Simulation summary

Within r2SCAN, Gd_Mg in ordered Mg0.25Zn0.75Se (P-43m) (chemically ordered alloy) is found to have a nearest-neighbor Gd-Se distance (charge state +1) of 2.72 Å and a displacement of Gd from the lattice site in charge state +1 of 0.01 Å.